Calculated properties

## Pca2_1 ZrO₂ (011) slab in vacuum (12 cation layers), bulk P ∥ c, clean slab
r2SCAN+rVV10 results
remark: not checked against measurements; it may have no barrier to the lower form; only metastable
mean cation Bader charge in cation layer 1 (counted from the polarization's positive face): 2.59 e
mean cation Bader charge in cation layer 2 (counted from the polarization's positive face): 2.65 e
mean cation Bader charge in cation layer 3 (counted from the polarization's positive face): 2.66 e
mean cation Bader charge in cation layer 4 (counted from the polarization's positive face): 2.69 e
mean cation Bader charge in cation layer 5 (counted from the polarization's positive face): 2.68 e
mean cation Bader charge in cation layer 6 (counted from the polarization's positive face): 2.68 e

## freestanding GaN thin film with (0001) orientation and 6 cation layers derived from the wurtzite structure (P63mc), 2×2 periodicity, ion pairs adsorbed at 4 per 35 Å², OH⁻ on the positive side and H⁺ on the negative side
r2SCAN+rVV10 results
remark: not checked against measurements; the relaxation didn't fully converge
mean cation Bader charge in cation layer 1 (counted from the polarization's positive face): 1.81 e
mean cation Bader charge in cation layer 2 (counted from the polarization's positive face): 1.69 e
mean cation Bader charge in cation layer 3 (counted from the polarization's positive face): 1.62 e
mean cation Bader charge in cation layer 4 (counted from the polarization's positive face): 1.62 e
mean cation Bader charge in cation layer 5 (counted from the polarization's positive face): 1.61 e
mean cation Bader charge in cation layer 6 (counted from the polarization's positive face): 1.62 e

## theta-Al₂O₃ (010) slab model (space group C2/m, 12 cation layers, no substrate), pristine surface, indexed using lattice parameters 11.8, 2.9 and 5.6 Å
r2SCAN+rVV10 results
remark: not checked against measurements
mean cation Bader charge in cation layer 1 (counted from the surface, mean of both faces): 2.49 e
mean cation Bader charge in cation layer 2 (counted from the surface, mean of both faces): 2.49 e
mean cation Bader charge in cation layer 3 (counted from the surface, mean of both faces): 2.51 e
mean cation Bader charge in cation layer 4 (counted from the surface, mean of both faces): 2.50 e
mean cation Bader charge in cation layer 5 (counted from the surface, mean of both faces): 2.50 e
mean cation Bader charge in cation layer 6 (counted from the surface, mean of both faces): 2.50 e